dissociation of gaseous CF3CH=CHCF3 into CF3CHCHCF2 and F, parent molecule: (E)-1,1,1,4,4,4-hexafluoro-2-butene
functional: B2GP-PLYP-D3(BJ)//ωB97X-D3(BJ)
remark: not checked against measurements
bond dissociation energy at 0 K: 4.75 eV

gas-phase dissociation WO2(OMe)2 → WO2(OMe) + OCH3
functional: r2SCAN-D4//ωB97X-D3(BJ)
remark: not checked against measurements
bond dissociation energy at 0 K: 4.54 eV